DFT results

orthorhombic B2 Ni1 W2 in Immm, orthorhombic
functional: r²SCAN
unscreened plasma energy of free electrons: 3.51 eV
least unscreened plasma energy over polarisations: 3.41 eV
sunlight absorbed by an opaque piece: 43 %
daylight through a 10 nm film: 19 %
width of hyperbolic range: 0.00 eV
mean interband ε2 from 800 to 2500 nm: 42

tetragonal Au2 Sn1 Zr1 in P4/mmm, tetragonal
functional: r²SCAN
interband ε2 (3 eV): 15
interband ε2 (5 eV): 11

monoclinic Br8 In1 Pb2 Sc1 in P2/m, monoclinic
functional: r²SCAN+rVV10
nearest neighbours (Sc–Br): 2.64 Å
nearest neighbours (Pb–Br): 2.94 Å
nearest neighbours (In–Br): 3.13 Å

orthorhombic Ca1 Se4 Sr3 in Cmmm, orthorhombic
functional: r²SCAN+rVV10
distance to the next valence band: 0.00 eV

C5H4Br13Cu5N in P-1
functional: r²SCAN+rVV10
nearest neighbours (N–H): 1.03 Å
nearest neighbours (H–C): 1.08 Å
nearest neighbours (C–C): 1.38 Å
nearest neighbours (C–Br): 1.87 Å
nearest neighbours (Cu–Br): 2.39 Å

tetragonal Ga1 Hf1 Ru2 in P4/mmm, tetragonal
functional: r²SCAN
states at the Fermi level per eV per atom of its element (Ru 4d): 0.64
states at the Fermi level per eV per atom of its element (Hf 5d): 0.35
states at the Fermi level per eV per atom of its element (Ga 4s): 0.015
states at the Fermi level per eV per atom of its element (Ga 4p): 0.17

trigonal Pd1 Pt2 Sr6 in P-31m, trigonal
functional: r²SCAN
interband ε2 (3 eV): 4.7
interband ε2 (5 eV): 2.8

orthorhombic Ba1 Ni1 Pa1 S3 in Cmcm, orthorhombic
functional: r²SCAN
energy above hull: 25 meV/atom
cohesive energy: 5.46 eV/atom
density: 6.39 g/cm³
formation energy with spin-orbit coupling: -1.804 eV/atom

TaNbMn2 in P4/mmm
functional: r²SCAN
mean Bader charge (Ta): 0.68 e
mean Bader charge (Nb): 0.79 e
mean Bader charge (Mn): -0.74 e

monoclinic As1 Cu1 Hf2 in P21/m, monoclinic
functional: r²SCAN
mean Bader charge (Hf): 1.44 e
mean Bader charge (Cu): -1.28 e
mean Bader charge (As): -1.59 e

orthorhombic Ge3 Rh2 Y3 in Cmcm, orthorhombic
functional: r²SCAN
nearest neighbours (Rh–Ge): 2.47 Å
nearest neighbours (Y–Ge): 3.00 Å

monoclinic K6 O2 S1 in C2/m, monoclinic
functional: r²SCAN+rVV10 shifted to the HSE06 gap
refractive index at 589 nm (along b): 1.89
refractive index at 589 nm (nearly perpendicular to the bc plane): 1.94
refractive index at 589 nm (at 7° from c): 1.96

orthorhombic In1 Mg3 Sn2 in Cmmm, orthorhombic
functional: r²SCAN
permittivity at 633 nm (ε1): -12
permittivity at 633 nm (ε2): 23

Bi2MnF12 in P1
functional: r²SCAN+U
field gradient Vzz (Mn): -6.77 ×10²¹ V/m²
field gradient's asymmetry (Mn): 0.26
quadrupole coupling size (Mn): 54.0 MHz
highest NQR line (Mn): 16.0 MHz

BaAu11Ga in C2/m
functional: r²SCAN
formation energy: -0.25 eV per atom

tetragonal Au1 Mo1 Ta2 in P4/mmm, tetragonal
functional: r²SCAN
bulk modulus: 222 GPa

monoclinic Ba3 Cu1 O6 Pt1 in C2/c, monoclinic
functional: r²SCAN+U
magnetic moment: 0.00 μB per atom

orthorhombic Pd1 Y1 Zn2 in Cmcm, orthorhombic
functional: r²SCAN
nearest neighbours (Pd–Zn): 2.64 Å
nearest neighbours (Y–Pd): 2.80 Å

triclinic Nb1 Sb1 Ti3 in P-1, triclinic
functional: r²SCAN
formation energy: -0.29 eV per atom

tetragonal O1 P4 Y5 in I4, tetragonal
functional: r²SCAN
states at the Fermi level per eV per atom of its element (Y 4d): 0.30
states at the Fermi level per eV per atom of its element (P 3p): 0.062
states at the Fermi level per eV per atom of its element (O 2p): 0.035

tetragonal Ga1 V7 in I4/mmm, tetragonal
functional: r²SCAN
formation energy: -0.11 eV per atom

orthorhombic H6 Li2 Ru1 in Immm, orthorhombic
functional: r²SCAN
electron density of states mass: 0.75 m_e
effective density of conduction states at 300 K: 1.6e+19 per cm³
distance to the next conduction band: 2.91 eV
hole mass: 2.8 m_e
hole density of states mass: 12 m_e
effective density of valence states at 300 K: 1e+21 per cm³

trigonal O8 Os1 Tc2 in P-3m1, trigonal
functional: r²SCAN+rVV10 shifted to the HSE06 gap
calculated onset above band gap: 0.01 eV
onset of direct absorption at 10 per μm: 0.80 eV
direct absorption at 589 nm: 56 per μm
efficiency of an ideal solar cell 0.5 μm thick by direct absorption: 17.7 %

monoclinic C1 Ca2 Cl2 N2 in C2/m, monoclinic
functional: r²SCAN
hole mass (at 4° from a): 0.95 m_e
hole mass (along b): 4.0 m_e
hole mass (at 4° from the normal to the ab plane): 18 m_e